{"formula": "indium tin sulfide In2SnS", "sg": "I-42d, No. 122", "xc": "HSE06", "theoretical HOMO-LUMO energy gap ΔEHL [eV]": 0.185}
{"formula": "Pd2Al", "sg": "I4/mmm", "case": "(110) surface, 14.5 Å film", "xc": "r²SCAN+rVV10", "surface formation energy [J/m²]": 1.80}
{"formula": "BaAl2S2Se2", "sg": "Cccm", "case": "neutral Li interstitial, 42-atom cell", "xc": "HSE06", "maximum host-atom displacement [Å]": 0.118}
{"formula": "calcium nickel antimonide CaNi4Sb2", "sg": "P4_2/mnm, No. 136", "xc": "r2SCAN", "theoretical VBM–CBM gap [eV]": 0.00}
{"formula": "Ba-Ga compound BaGa4", "sg": "I4/mmm, No. 139", "case": "gallium-site germanium (4-fold site), 1 in 20", "xc": "r2SCAN", "lattice constant a [Å]": 4.582, "c [Å]": 10.68, "avg. dopant–NN distance (4 neighbors) [Å]": 2.679, "volume change per atom [%]": 0.137}
{"formula": "Rb2Li4SbBi", "sg": "Pmm2, No. 25", "case": "neutral lithium-on-antimony antisite, 32-atom cell, from the pure elements", "xc": "LDA", "remark": "doubtful: it includes the strain energy of another functional's geometry", "ΔEf [eV]": 3.63}
{"formula": "La8Zn", "sg": "I4/mmm", "case": "(110) surface, 15.1 Å film", "xc": "PBEsol", "surface formation energy [J/m²]": 0.82}
{"formula": "LaPdAuGe2", "sg": "P4/nmm", "xc": "HSE12", "theoretical VBM–CBM gap [eV]": 0.00}
{"formula": "Pb6STeSe4", "sg": "Cm, No. 8", "xc": "HSE06", "calculated density [g/cc]": 8.011, "average nearest-neighbor distance ⟨dNN⟩ [Å]": 3.046, "lattice constant a [Å]": 22.76, "unit-cell parameter b [Å]": 4.378, "c [Å]": 7.582, "lattice parameter β (conventional cell) [°]": 109.4}
{"formula": "strontium gold germanide SrAu2Ge2", "sg": "P4/nmm, No. 129", "xc": "PET-OMat-S (machine-learned potential)", "remark": "without LO-TO splitting", "highest optical phonon frequency at Γ [cm^-1]": 188}
{"formula": "Co3Cu5", "sg": "R-3m", "xc": "MACE-MPA-0 (machine-learned potential)", "ΔEf [eV per atom]": 0.11}
{"formula": "yttrium silicide YSi3", "sg": "I4/mmm, No. 139", "case": "yttrium-site bismuth (12-fold site), 1 in 8", "xc": "HSE06", "density of states N(E) averaged over approximately EF ± 0.4 eV [states/eV per atom]": 0.324}